Simulation summary

* Ta6Zn7 [R-3m]: r²SCAN volumetric mass density 12.92 g/cm³, energy relative to competing phases -11 meV per atom, cohesive energy of the solid 4.58 eV per atom, DOS(EF) 0.33 per eV per atom
* KCo2Sb2 [I4/mmm]: r²SCAN volumetric mass density 5.50 g/cm³, energy relative to competing phases 166 meV per atom, cohesive energy of the solid 3.18 eV per atom, DOS(EF) 0.38 per eV per atom
* MgGaAlO4 [Imma]: r²SCAN volumetric mass density 4.55 g/cm³, energy relative to competing phases 18 meV per atom, cohesive energy of the solid 5.61 eV per atom
* diantimony tritelluride [P-3m1]: r²SCAN+rVV10 volumetric mass density 6.23 g/cm³, energy relative to competing phases -31 meV per atom, cohesive energy of the solid 2.75 eV per atom; vs measured: Sb2Te3 (R-3m): density = 6.29 g/cm³ (solid at its melting point), cohesive energy = 2.53 eV per atom (heats of formation)
* CuFeO2 [Pna21]: r²SCAN+U volumetric mass density 5.29 g/cm³, energy relative to competing phases 135 meV per atom; vs measured: CuFeO2 (delafossite, R-3m): density = 5.503 g/cm³ (calculated from lattice constants, X-ray cell)
* BaAg3AlSi [P-6m2]: GGA-PBEsol volumetric mass density 6.90 g/cm³, energy relative to competing phases 138 meV per atom, DOS(EF) 0.50 per eV per atom
* CeTa3S6 [P6_322]: r²SCAN volumetric mass density 6.89 g/cm³, energy relative to competing phases -61 meV per atom, cohesive energy of the solid 6.13 eV per atom
* TiMoSi4 [Cccm]: GGA-PBEsol volumetric mass density 5.24 g/cm³, energy relative to competing phases 83 meV per atom, DOS(EF) 0.54 per eV per atom
* BaSrTh2V4O12 [Pm]: r²SCAN volumetric mass density 7.39 g/cm³, energy relative to competing phases 29 meV per atom, cohesive energy of the solid 6.63 eV per atom
* MnSi2CN2 [P6_3mc]: r²SCAN volumetric mass density 3.95 g/cm³, cohesive energy of the solid 5.71 eV per atom
* BeTiN2 [Pna2_1]: r²SCAN volumetric mass density 3.64 g/cm³, energy relative to competing phases 91 meV per atom, cohesive energy of the solid 5.92 eV per atom
* La4Pd3 [I-43d]: r²SCAN volumetric mass density 7.47 g/cm³, energy relative to competing phases 24 meV per atom, cohesive energy of the solid 4.71 eV per atom, DOS(EF) 1.08 per eV per atom
* boron monosulfide [C2/m]: rev-vdW-DF2 volumetric mass density 2.53 g/cm³, energy relative to competing phases -62 meV per atom
* Pt3SnS [Pm-3m]: r²SCAN volumetric mass density 12.74 g/cm³, energy relative to competing phases 683 meV per atom, cohesive energy of the solid 4.46 eV per atom, DOS(EF) 0.12 per eV per atom
* Sn3GeSe8 [P-3m1]: r²SCAN+rVV10 volumetric mass density 5.75 g/cm³, energy relative to competing phases 45 meV per atom, cohesive energy of the solid 3.37 eV per atom
* ZnBeSe2 [I-42d]: r²SCAN+rVV10 volumetric mass density 4.93 g/cm³, energy relative to competing phases 9 meV per atom, cohesive energy of the solid 3.62 eV per atom